When neutral V_C (site 1 of 3) in Nb₆C₅N in P-31m (supercell size: 36 atoms, reference: pure elements) is calculated with PET-OMat-S (machine-learned potential), the defect formation enthalpy ΔHf is 0.51 eV.
We ran rMS-RPBEl on a neutral W vacancy (site 1 of 3) in NbW3SSe7 in Pm (24-atom cell, from the pure elements) (remark: doubtful: it includes the strain energy of another functional's geometry) and found that its defect formation enthalpy ΔHf is 3.55 eV.
We ran DFT-PBEsol on a neutral Sc vacancy in ScPd6Sb in P4/mmm (32-atom cell, from the pure elements) and found that its defect formation enthalpy ΔHf is 4.64 eV.
When neutral V_Ga in In₂GaPSb₂ in I-4m2 (supercell size: 30 atoms, reference: pure elements) is calculated with optB88-vdW (remark: doubtful: it includes the strain energy of another functional's geometry), the defect formation enthalpy ΔHf is 1.81 eV.
We ran DFT (LDA) on neutral V_Ge in SnIn₂GeP₄ in Fmm2 (supercell size: 32 atoms, reference: pure elements) (remark: doubtful: it includes the strain energy of another functional's geometry) and found that its defect formation enthalpy ΔHf is 1.15 eV.
We ran MACE-MPA-0 (machine-learned potential) on neutral Hᵢ in Cd₄ZnS₃Se₂ in Cm (supercell size: 30 atoms, reference: pure elements) and found that its defect formation enthalpy ΔHf is 1.01 eV.
When neutral V_As (next to 4 In) in In₅AlN₄As₂ in P3m1 (supercell size: 36 atoms, reference: pure elements) is calculated with WC (remark: doubtful: it includes the strain energy of another functional's geometry), the defect formation enthalpy ΔHf is -1.23 eV.
When neutral Siᵢ in Ge₇Si₅ in Pm (24-atom host supercell, Ge-rich regime) is calculated with r2SCAN+rVV10 (remark: doubtful: it includes the strain energy of another functional's geometry), the defect formation enthalpy ΔHf is 4.11 eV.